Simulation summary

Within r2SCANh, rhombohedral VAlO₃ (space group R3c) is found to have a maximum on-site magnetic moment of 1.55 μB, a Js of 0.50 T and an energetic preference for ferromagnetism over the lowest-lying alternative ordering of 6 meV per magnetic atom.

orthorhombic PtZn₃O₅ (space group Pmma) (NSP calculation) was studied in r²SCAN, where its average volume per atom equals 11 Å³/atom.

cubic Ru₂VB (space group Fm3̄m) was studied in r²SCAN, where its volumetric mass density equals 9.48 g/cm3, its energy relative to competing phases equals 265 meV/atom, its cohesive energy equals 6.06 eV atom⁻¹ and its total density of states (TDOS) at EF equals 0.13 per eV per atom.

Within r²SCAN, hexagonal Ti₇Hf (space group P6̄m2) is found to have an average volume per atom of 18 Å³/atom.